Simulation summary

We ran r²SCAN+rVV10 on vacancy-compensated antipolar Pbca-ZrO2 (6.25 cation% Y, 3.12 cation% Ge, 1.56% of O sites vacant) (zero stress, one Zr29Y2GeO63 special quasirandom structure (SQS)) and found that its mean q_B(Y) is 2.25 e, its mean q_B(Zr) is 2.68 e, its mean q_B(Ge) is 2.52 e and its mean q_B(O) is -1.35 e.

We ran r²SCAN+rVV10 on the tetragonal (P42/nmc) phase of ZrO2 doped with Y on 6.25% of cation sites, with 1.56% of the O sites vacant for charge compensation (lattice-matched to the polar phase's (111) plane under -3% biaxial strain, own minimum-energy orientation, cation disorder from a single Zr30Y2O63 SQS) (remark: the tetragonal cell is distorted, and is tetragonal only on average) and found that its mean q_B(Y) is 2.26 e, its mean q_B(Zr) is 2.69 e and its mean q_B(O) is -1.35 e.